First-principles data

At the r2SCAN level, the Zn–B complex (Zn$_{\mathrm{Si}}$–B$_{\mathrm{Si}}$) in diamond cubic Si (charge -1, C3v symmetry, local vibrational mode: the only one, 2-fold degenerate) shows a change in harmonic wavenumber when the defect's boron-11 atom is replaced by boron-10 of 26.3 cm⁻¹.